First-principles data

Zr₂TiCu (P4/mmm), +3% biaxial strain in the (100) plane; TASK; density of states within about 0.2 eV of the Fermi level: 0.693 states/eV per atom; mean Fermi velocity: 2.942 10⁵ m/s
AlB2-type BaGa2 (P6/mmm); HSE; density of states within about 0.2 eV of the Fermi level: 0.469 states/eV per atom; mean Fermi velocity: 4.028 10⁵ m/s
AgCu₂Al (Ama2), on the lattice of AgCu2Sn; SCAN; density of states within about 0.2 eV of the Fermi level: 0.347 states/eV per atom
Ti₃Sn (Pm-3m), -1.6% biaxial strain in the (001) plane; BEEF-vdW; density of states within about 0.2 eV of the Fermi level: 1.483 states/eV per atom; mean Fermi velocity: 1.905 10⁵ m/s; energy relative to the unstrained cell: 1.666 meV/atom; mean in-plane stress, positive in tension: -0.834 GPa
Ni₄Zn₃Al (I4/mmm), at 2.5 GPa; r2SCAN+rVV10; density of states within about 0.2 eV of the Fermi level: 0.327 states/eV per atom
ZrTiMoPd (F-43m), on the lattice of ZrTiMoCu; r2SCAN+D3(BJ)-ATM; density of states within about 0.2 eV of the Fermi level: 0.435 states/eV per atom; mean Fermi velocity: 3.956 10⁵ m/s; Drude plasma energy (mean over directions): 3.611 eV; resistivity times mean free path, ρλ (mean over directions): 17.19 10⁻¹⁶ Ω m²
PbSn (R-3m); TPSS; density of states within about 0.2 eV of the Fermi level: 0.189 states/eV per atom
RuO₂ (P4₂/mnm), +3.6% shear strain between [110] and [001]; MVS; density of states within about 0.2 eV of the Fermi level: 0.552 states/eV per atom
ZnInGe₃ (Cm); r²SCAN (remark: doubtful); density of states within about 0.2 eV of the Fermi level: 0.254 states/eV per atom
MnAu2Ga (Fm-3m); HSEsol; density of states within about 0.2 eV of the Fermi level: 0.282 states/eV per atom; spin polarisation near the Fermi level: -20.58 %; largest spin moment on one atom: 4.425 μB
WVC₂ (Amm2); MS-PBEl; density of states within about 0.2 eV of the Fermi level: 0.719 states/eV per atom
BaPt₂As (I-42d), at 1 GPa; DFT-LDA (remark: doubtful); density of states within about 0.2 eV of the Fermi level: 0.318 states/eV per atom
Al₃PBi₂ (P3m1); DFT-LDA; density of states within about 0.2 eV of the Fermi level: 0.048 states/eV per atom
AgZrRuRh (F-43m); DFT-LDA; density of states within about 0.2 eV of the Fermi level: 1.071 states/eV per atom; mean Fermi velocity: 2.584 10⁵ m/s
SrMgCu₂Hg₂ (P-3m1); HSE; density of states within about 0.2 eV of the Fermi level: 0.346 states/eV per atom; shear modulus (Hill average): 19.84 GPa; Young's modulus (Hill average): 52.61 GPa; elastic constant C11: 97.23 GPa; elastic constant C12: 53.38 GPa; elastic constant C13: 26.80 GPa
eta-AuSn₄ (Ccce), +0.8% uniaxial strain along [100]; optB88-vdW; density of states within about 0.2 eV of the Fermi level: 0.449 states/eV per atom
YNiCuZn (R3m); HISS; density of states within about 0.2 eV of the Fermi level: 0.427 states/eV per atom; mean Fermi velocity: 7.105 10⁵ m/s
Nb₂C (P-3m1); MS-B86bl; density of states within about 0.2 eV of the Fermi level: 0.405 states/eV per atom; mean Fermi velocity: 3.080 10⁵ m/s
Na₂CoO₂ (R-3m); PBEsol+SOC; density of states within about 0.2 eV of the Fermi level: 0.917 states/eV per atom; largest spin moment on one atom: 2.726 μB; largest orbital moment on one atom, in size: 0.164 μB
ScPdCuGe₂ (I-4m2), -3.6% biaxial strain in the (001) plane; WC; density of states within about 0.2 eV of the Fermi level: 0.395 states/eV per atom; energy relative to the unstrained cell: 20.69 meV/atom; mean in-plane stress, positive in tension: -5.863 GPa
CoSn₂ (Fm-3m); r2SCAN+rVV10+SOC; density of states within about 0.2 eV of the Fermi level: 0.538 states/eV per atom; mean Fermi velocity: 5.923 10⁵ m/s
Hf₄AsC₂S (P-6m2), on the lattice of Hf4AuC2S; optB88-vdW; density of states within about 0.2 eV of the Fermi level: 0.312 states/eV per atom
Ta2GaC (R-3m); vdW-DF-cx; density of states within about 0.2 eV of the Fermi level: 0.461 states/eV per atom; mean Fermi velocity: 4.981 10⁵ m/s
V₂S₃Se (Pm); r²SCAN; density of states within about 0.2 eV of the Fermi level: 0.373 states/eV per atom; spin polarisation near the Fermi level: 80.85 %; largest spin moment on one atom: 1.213 μB
NiCuIn4 (P4/mmm), at 3 GPa; DFT-LDA; density of states within about 0.2 eV of the Fermi level: 0.346 states/eV per atom
TaNbC (Fmmm); optB88-vdW; density of states within about 0.2 eV of the Fermi level: 0.487 states/eV per atom
Zr₄FePd (P4/mmm); TM; density of states within about 0.2 eV of the Fermi level: 0.968 states/eV per atom; spin polarisation near the Fermi level: -8.24 %; largest spin moment on one atom: 1.254 μB
L12 TiAl₃; HSE; density of states within about 0.2 eV of the Fermi level: 0.507 states/eV per atom; mean Fermi velocity: 5.713 10⁵ m/s
MgLa₃Y₂ (P4/mmm); OFR2; density of states within about 0.2 eV of the Fermi level: 1.470 states/eV per atom
Y₂AgAuTe (P-6m2), at 3 GPa; r²SCAN; density of states within about 0.2 eV of the Fermi level: 0.919 states/eV per atom
Hf₃TiRh₂ (P4mm), -2.25% biaxial strain in the (001) plane, other dimensions held; SCAN; density of states within about 0.2 eV of the Fermi level: 0.528 states/eV per atom; energy relative to the unstrained cell: 22.91 meV/atom; mean in-plane stress, positive in tension: -10.09 GPa
Ti₂Ge (I4/mmm); HSE; density of states within about 0.2 eV of the Fermi level: 0.739 states/eV per atom